{"formula": "Ti2Ir2Co2ZnAl", "sg": "P-4m2", "xc": "WC", "remark": "doubtful: it includes the strain energy of another functional's geometry", "enthalpy of formation [eV atom⁻¹]": -0.7}
{"formula": "HgZn₄S₃Se₂", "sg": "Imm2, no. 44", "xc": "r2SCAN", "effective mass of electrons [m_e]": 0.14}
{"formula": "C5H5ClIN", "sg": "P21/m", "xc": "LDA", "remark": "doubtful: it includes the strain energy of another functional's geometry", "enthalpy of formation [eV atom⁻¹]": -0.2}
{"formula": "Mn2GeCl6", "sg": "C2/m", "xc": "LDA", "net magnetization [μB/atom]": 1.1}
{"formula": "K₅H₄Cl", "sg": "R3̄m, no. 166", "xc": "PET-MAD-S 1.6 (machine-learned potential)", "enthalpy of formation [eV atom⁻¹]": -0.7}
{"formula": "Pd₁₄Ni₆Sb₇", "sg": "R3̄, no. 148", "xc": "PBE", "lattice parameter a [Å]": 11.76, "unit-cell parameter c [Å]": 10.90}
{"formula": "SrTlO₆I", "sg": "P312, no. 149", "xc": "HSE06", "computed minimum direct band gap [eV]": 3.414, "Hill shear modulus [GPa]": 36.71, "Young's modulus E in the Hill approximation [GPa]": 96.24, "second-order elastic constant C11 [GPa]": 183.9, "second-order elastic constant C12 [GPa]": 105.4, "second-order elastic constant C13 [GPa]": 45.20}
{"formula": "Ge₃SSeTe", "sg": "Cm, no. 8", "xc": "PBEsol", "enthalpy of formation [eV atom⁻¹]": -0.2}
{"formula": "Rb₂O₈IBr", "sg": "I4̄m2, no. 119", "case": "P = 10 GPa", "xc": "SG4", "average volume per atom [Å^3/atom]": 15}
{"formula": "La₂YLuO₆", "sg": "Pm, no. 6", "xc": "PBEsol", "effective mass of electrons [m_e]": 1.23}
{"formula": "MnPt₂Ni₃", "sg": "Pmmm, no. 47", "xc": "PBEsol", "average DOS within approximately ±0.2 eV of the Fermi level [states/eV per atom]": 1.547, "spin polarization near the Fermi level [%]": 2.84, "largest local magnetic moment (spin contribution) [μB]": 3.083}
{"formula": "Pb4Zn2Se3Te3", "sg": "C2/m", "xc": "SOGGA", "average volume per atom [Å^3/atom]": 27}
{"formula": "Zr₂Se₃Te", "sg": "P6̄m2, no. 187", "xc": "LDA", "average DOS within approximately ±0.4 eV of the Fermi level [states/eV per atom]": 0.519}
{"formula": "PdSeBr", "sg": "C2/m, no. 12", "xc": "CAM-B3LYP", "computed energy gap [eV]": 4.5}
{"formula": "Bi₂Si₂O₇", "sg": "C2/m, no. 12", "case": "under biaxial strain of +1% in the (001) plane, other dimensions fixed", "xc": "mBJ", "hole effective mass (harmonic mean over directions) [m_e]": 1.042}
{"formula": "Mg₂PbS₃", "sg": "P3̄m1, no. 164", "xc": "MACE-MPA-0 (machine-learned potential)", "enthalpy of formation [eV atom⁻¹]": -1.1}
{"formula": "Sn₄H₈N₂S₂", "sg": "C2/c, no. 15", "case": "biaxial ε∥ = +2%, (001) plane", "xc": "HSE06", "computed energy gap [eV]": 2.6}
{"formula": "NbTe2", "sg": "P-6m2", "case": "-3% uniaxial strain along [1-100], other dimensions held", "xc": "r2SCAN+D3(BJ)", "average DOS within approximately ±0.4 eV of the Fermi level [states/eV per atom]": 0.735, "elastic strain energy [meV/atom]": 7.684, "tension-positive uniaxial stress [GPa]": -3.399}
{"formula": "RbCl₂", "sg": "I4/mmm, no. 139", "case": "biaxial ε∥ = +3%, (110) plane", "xc": "HSE06", "remark": "doubtful: two programs disagree under PBEsol", "hole effective mass (harmonic mean over directions) [m_e]": 2.124}
{"formula": "MnNi5Al4", "sg": "P4/mmm", "xc": "PBEsol+DMFT", "largest paramagnetic-state d-shell local moment at long times [μB]": 3.531, "largest instantaneous d-shell moment m_inst [μB]": 3.684}
{"formula": "HfCr₂TiN₂", "sg": "Pm, no. 6", "case": "+2.25% [100]/[010] shear strain", "xc": "PBEsol", "average nearest-neighbor distance [Å]": 1.994, "minimum first-shell distance around Cr [Å]": 1.939, "maximum first-shell bond length around chromium [Å]": 1.986}
{"formula": "FrKNaAuTe₂", "sg": "P3m1, no. 156", "xc": "r2SCAN", "enthalpy of formation [eV atom⁻¹]": -0.9}
{"formula": "In₃GaP₄", "sg": "Amm2, no. 38", "xc": "r2SCAN", "effective mass of electrons [m_e]": 0.09}
{"formula": "HgWO₄", "sg": "C2/c, no. 15", "xc": "r2SCAN0", "remark": "doubtful: it includes the strain energy of another functional's geometry", "total energy with respect to the I41/a structure [meV/atom]": -6.19}
{"formula": "NaLuTe₂", "sg": "P6̄m2, no. 187", "xc": "PET-OMAD-S (machine-learned potential)", "polycrystalline shear wave velocity [km s⁻¹]": 1.241, "Debye temperature (elastic) [K]": 134.5}
{"formula": "C₂₀H₁₆Br₂", "sg": "P1̄, no. 2", "case": "P = 1.5 GPa", "xc": "r2SCAN+D3(BJ)", "computed minimum direct band gap [eV]": 3.300}
{"formula": "TlNbOBr₄", "sg": "C2, no. 5", "case": "biaxial ε∥ = +0.8%, (010) plane", "xc": "HSE06", "computed minimum direct band gap [eV]": 2.150}
{"formula": "TiNbW₂Al₁₂", "sg": "Pmmm, no. 47", "case": "uniaxial strain ε = +0.5% along [100]", "xc": "PBEsol", "average volume per atom [Å^3/atom]": 15}
{"formula": "He", "sg": "Im3̄m, no. 229", "case": "P = 2 GPa", "xc": "r2SCAN+D3(BJ)", "average volume per atom [Å^3/atom]": 10}
{"formula": "C₁₀H₁₀F₆IN₂P", "sg": "C2/m, no. 12", "xc": "rVV10", "enthalpy of formation [eV atom⁻¹]": -0.7}
{"formula": "Ti₄Co₃IrBi₄", "sg": "P4̄3m, no. 215", "xc": "TASK", "computed minimum direct band gap [eV]": 0.818}
{"formula": "Hf₅C₄O", "sg": "R3̄m, no. 166", "case": "uniaxial strain ε = -3% along [112̄0]", "xc": "PBEsol", "average DOS within approximately ±0.2 eV of the Fermi level [states/eV per atom]": 0.275, "elastic strain energy [meV/atom]": 15.09, "tension-positive uniaxial stress [GPa]": -13.37}